Calculated properties

HSE06 ΔSCF on r2SCAN geometries predicts that F on S's site in 2H-MoS2 (P63/mmc) (2H polytype, at the measured lattice, charge -1, atom: Mo with 1 F at 2.16 Å and 5 S at 2.39 to 2.41 Å, 2.2 Å from the defect) (remark: such values missed their lab check, which had only other elements) has a ΔE_B(Mo 3d) relative to the perfect crystal of -0.32 eV.